Calculated properties

Formula; Symmetry; Case; Theory; Remark; ⁹¹Zr quadrupole coupling constant CQ [MHz]
monoclinic ZrO2; P21/c, monoclinic; H_i–H_i pair, charge +1, spin 1/2, about C1 symmetry, nucleus: Zr with 7 O at 2.04 to 2.32 Å, 4.0 Å from the atom with the most spin; r²SCAN on HSE06 geometries; "not checked against measurements; this charge is never the stable one"; -27.9